rev-vdW-DF2 run on surface reaction Mo(NH2)I(ads) → Mo(NH)I(ads) + H(ads) on the Mo/N-terminated (001) plane of β-Mo2N (remark: this method missed its lab check; the program warned about an electronic state) finished: forward barrier Ea,fwd, referenced to the adsorbed reactant = 1.19 eV
r2SCAN ΔSCF on r2SCAN+rVV10 geometries run on bare, unpassivated (0001) surface of the α polymorph of Al2O3, C atom (in CH3; bonded to 3 H, and to Al of the surface) of reacted SiMe3F (split into C2H6FSi (on Al and O) and CH3 (on Al)), adsorption density 0.73 nm⁻² (remark: not checked against measurements; other products may be lower) finished: core-level C 1s binding-energy shift (relative to C bonded to 3 H and Si in gaseous SiMe3F) = -1.91 eV, initial-state part of the C 1s shift (relative to C bonded to 3 H and Si in gaseous SiMe3F) = -0.78 eV, final-state (screening) part of the C 1s shift (relative to C bonded to 3 H and Si in gaseous SiMe3F) = -1.13 eV
DD-RSH-CAM run on hexagonal La2O3 (P-3m1), Li in an interstitial position finished: distance between Li and its nearest neighbor O in the 0 charge state = 2.27 angstrom
ωB97M-V//r2SCAN+rVV10 run on amorphous SiO2 surface bearing 4.1 OH groups per nm², reaction Ru(acac)2(CO)2 → Ru(acac)2(CO)* + CO (Ru(acac)2(CO)2 = bis(acetylacetonato)dicarbonylruthenium) at a full inhibitor layer of bis(dimethylamino)dimethylsilane (bound by SiMe2(NMe2)2 + H* → SiC4H12N* + C2H7N; 2.1 per nm²), less one molecule per cell,, supercell area of 1.45 nm² (remark: not checked against measurements; an unconfirmed saddle; one patch of a glass that a learned potential made; the reference layer relaxed to a lower form; the slab has a lower form) finished: TS energy relative to separated reactants = 0.71 eV, energy barrier with respect to the adsorbed state = 2.03 eV, transition-state energy difference between the inhibited and uninhibited surfaces (inhibited − uninhibited, each at its best site) = 0.36 eV
optB88-vdW//r2SCAN+rVV10 run on wurtzite CoO(0001) with 5.7 bridging OH per nm² (a model of native cobalt oxide), reaction Mo(NMe2)4 → Mo(NMe2)3* + NMe2* (with further changes of bonds; Mo(NMe2)4 = tetrakis(dimethylamido)molybdenum), supercell area of 1.40 nm² (remark: not checked against measurements; other bonds change too; this method nearly closes the oxide's gap) finished: reaction energy from the separated reactants to the adsorbed products = -2.87 eV
LDA on r2SCAN+rVV10 geometries run on substrate-free HfO2 film 6 cation layers thick, cut parallel to the (110) plane of the tetragonal P42/nmc crystal, indexing cell 3.6 Å × 3.6 Å × 5.2 Å, HCl uptake of 1 per 26 Å² per side (remark: not checked against measurements; the film left that phase as it relaxed, and what it became depends on the search; sensitive to the arrangement of H) finished: absolute difference in E_vac between the top and bottom surfaces = 0.00 eV
HSE06-D3(BJ)//r2SCAN+rVV10 run on Si(110) with H termination away from the reaction site, reaction SiH2Cl* → SiH* + HCl(g) (elimination from an adsorbed fragment; the group's Cl leaves with one of its own H atoms) at two bonded surface atoms (Ge-SiH2Cl and Ge-H), surface supercell of 1.25 nm² (remark: not checked against measurements) finished: Ea = 2.76 eV, reverse activation energy from the adsorbed products = 0.16 eV, overall kinetic barrier for reaction and desorption (largest cumulative climb between any state and a later one) = 2.91 eV
RPBE//rev-vdW-DF2 run on reaction TiCpCl3* → TiCpCl2* + Cl* on Si-terminated C54-TiSi2(111) precovered with 18.4 Si per nm², A = 1.36 nm² (remark: the surface itself rearranges; the layer rearranges into a lower form than its reference; the layer is metastable; only an estimate, as no saddle converged; a reactant or product has no intact minimum) finished: saddle-point energy with respect to the gaseous reactant = -0.01 eV, transition-state energy relative to that on the clean surface, both referenced to the gas phase = -1.45 eV
optB88-vdW on rev-vdW-DF2 geometries run on (0001) face of bare cobalt, ordered monolayer of the alcohol C4H10O (R-OH → RO* + ½ H2, R = butyl), grafting density 5.44 molecules/nm², 2 per simulation cell (remark: not checked against measurements) finished: average reaction energy per adsorbate (uncoated surface and gas as reference, negative = favourable) = -1.10 eV
RPBE//rev-vdW-DF2 run on fragmentation of adsorbed Al(C2H5)2(CH3) into Al(C2H5)2 and CH3 adspecies on Al-terminated Al3Ta(110) (remark: no saddle, as the path falls straight to the products) finished: top of the proposed energy profile, referenced to the adsorbed reactant = 0.04 eV, highest energy on the proposed pathway, relative to the vapour-phase reactant = -0.11 eV
r2SCAN+rVV10 run on slab model of the orthorhombic Pca21 ZrO2 (111) surface (free-standing, 5 cation layers), P ∥ c, 2 × (O → 2 F) per face, 46 Å² cell (remark: not checked against measurements; it may have no barrier to the lower form; only metastable) finished: avg. O bond length (O CN = 4, negative polar face) = 2.20 angstrom, average Bader charge of O bonded to 4 cations at the negative polar face = -1.36 e
r2SCAN+rVV10 with HSE06 band edges run on 2H-MoSe2 (P63/mmc), Zr dopant on a Mo site finished: minimum stable charge state = -2 e
HSE06-D3//r2SCAN+rVV10 run on NH3 adsorbed on the hydroxylated (110) surface of rutile SnO2 carrying 4.7 terminal and 4.7 bridging OH per nm², undissociated, 0.78 molecules/nm² (remark: not checked against measurements; depends on the slab's thickness; at best metastable, as a reacted form is lower in r2SCAN+rVV10) finished: Ead (negative values indicate attraction to the surface) = -0.58 eV
PBEsol + defect scattering theory run on Ir (Fm-3m), Cl in an interstitial position finished: specific residual resistivity (dilute limit) = 5.47 μΩ cm per at.%
optB88-vdW//r2SCAN+rVV10 run on bare W(110), (cyclopentadienyl)tris(dimethylamido)hafnium adsorbed on a full inhibitor layer of butylamine (bound by BuNH2 → C4H10N* + ½ H2; 6.1 per nm²), 1.48 nm² cell (remark: not checked against measurements) finished: adsorption energy for molecular (undissociated) adsorption, negative if favourable = -0.81 eV
r2SCAN+rVV10 run on one W atom on a free-standing 1H-MoTe2 sheet with an isolated Mo vacancy, at the transition state for crossing the sheet finished: vertical distance from the sheet midplane = 2.20 angstrom, net atomic charge of W from Bader analysis = 0.66 e, Hirshfeld moment on W = 2.59 μ_B, total magnetization = 2 μ_B, d_min(W–Te) = 2.56 angstrom, energy cost of deforming the sheet = 1.32 eV